First-principles data

| Compound | Space group | System | Method | Remark | Result |
|---|---|---|---|---|---|
| ferroelectric lithium metaniobate | R3c | Ta dopant on a Nb site (Ta_Nb) | r²SCAN with HSE06 band edges | a further charge may be stable | lowest stable charge 0.00 e |
| the reaction Mo(N(CH3)2)4* → Mo(CH3NCH2)(N(CH3)2)3* + H* on Mo(110) precovered with 9.1 C per nm² | - | 1.75 nm² cell | harmonic transition-state theory on r²SCAN+rVV10//rev-vdW-DF2 | the same calculation in rev-vdW-DF2 missed its lab check on clean surfaces' barriers; the layer has a lower arrangement that the search missed; the surface itself rearranges; counts from the reactant's rearranged layer; may include a further rebuilding of the surface | log10 of the reaction probability per collision from the gas (300 °C, if the layer doesn't block it) 0.0 |
| the reaction Ru(PF3)4* → Ru(PF3)3* + PF3* on Al-terminated RuAl(100) | - | - | rev-vdW-DF2 | this method missed its lab check | activation barrier from the adsorbed reactant 1.05 eV |
| monoclinic ZrO2 | P21/c | interstitial O, charge +1, spin 1/2, about C1 symmetry, nucleus: O with 1 O at 1.36 Å and 3 Zr at 2.20 to 2.38 Å, 1.36 Å from the atom with the most spin | DFT-HSE06 | this charge is never the stable one | net p spin on the atom (in its PAW sphere) 0.143 electrons |
| a shorted capacitor of tetragonal (P4mm) PbTiO3 (001) between Pt(001) electrodes | - | 17 cation planes thick, ending in PbO, at -2% biaxial strain, fcc Pt strained to fit the film, abrupt single-domain model | r²SCAN+rVV10 | not checked against measurements | out-of-plane polarization in the film's middle as a share of the bulk's 96 % |
| Mg + Nb system (two neutral atoms in free space) | - | lowest electronic state found | scalar-relativistic r²SCAN | - | highest occupied orbital energy (0.2 Å apart) -3.20 eV; highest occupied orbital energy (0.25 Å apart) -2.25 eV; highest occupied orbital energy (0.3 Å apart) -2.84 eV; highest occupied orbital energy (0.35 Å apart) -2.72 eV; highest occupied orbital energy (0.4 Å apart) -2.48 eV; highest occupied orbital energy (0.45 Å apart) -3.35 eV |
| Ce on the Hf sublattice at the 180° domain boundary on (010) in polar orthorhombic HfO2 (Pca2_1, No. 29) | - | with the tetragonal pattern kept and the polar layers in register, charge 0, defect at (0, 0, 0) of the non-polar parent's cell, one defect per 53 Å² of wall | HSE06 on r²SCAN+rVV10 geometries | not checked against measurements | binding energy to the wall (positive if they attract) 0.227 eV; size of its energy difference between the two domains 0.001 eV |
| Ge in place of one W atom 4.4 Å below the W(110) surface | - | - | r²SCAN+rVV10 on rescaled rev-vdW-DF2 geometries | the same calculation in rev-vdW-DF2 missed its lab check on pure metals | substitution energy (Ge taken from solid Ge, W returned to solid W) 1.17 eV |
| C_N substitutional defect at the 180° DW on (11-20) in wz-AlN | - | the armchair inversion boundary, charge -1, one defect per 107 Å² of wall | LDA on r²SCAN+rVV10 geometries | not checked against measurements; uncorrected for its images' field, which can attract the wall | binding energy to the wall (positive if they attract) -0.008 eV; size of its energy difference between the two domains 0.000 eV |
| gas-phase reaction HfCp(OEt)3 → HfCp(OEt)2 + OEt | - | - | PBE0-D3(BJ) | - | Hf-O distance to the leaving ligand in the reactant 1.928 Å; total Wiberg-Mayer bond order to the leaving ligand 0.97; relaxed force constant of the bond that breaks 335 N/m; Bader charge on the leaving ligand in the reactant -0.67 e; electronic dissociation energy to unrelaxed fragments 497 kJ/mol |
| model 2 of the amorphous SiO2/amorphous InGaZnO4 heterostructure | - | Zn atom (bonded to 1 N at 1.93 Å and 3 O at 1.99 to 2.18 Å; bonded to the added N; 2.1 Å into the amorphous InGaZnO4 from the interface) at N on O's site with added H (charge 0; 0.6 Å into the amorphous InGaZnO4 from the interface) in a stack | PBEsol ΔSCF on HSE06 geometries | atoms' shifts narrowly missed their lab check; one small model of the interface | core-level Zn 2p binding-energy shift (relative to the mean line inside the amorphous InGaZnO4 without the defect) 0.48 eV; initial-state part of the Zn 2p shift (relative to the mean line inside the amorphous InGaZnO4 without the defect) 0.49 eV; final-state (screening) part of the Zn 2p shift (relative to the mean line inside the amorphous InGaZnO4 without the defect) -0.01 eV |
| Ir(111)-(2×2) with 0.25 ML of O in fcc sites | - | C atom (in C3H5O; bonded to O and C, and to O of the surface) of reacted EtCOOH (split into C3H5O (on Ir and O) and OH (on Ir)), coverage 0.98 per nm² | RPBE ΔSCF on r²SCAN+rVV10 geometries | not checked against measurements; other products may be lower | core-level C 1s binding-energy shift (relative to C bonded to 2 O and C in gaseous EtCOOH, after adding the adsorbate-free surface's work function) -2.42 eV |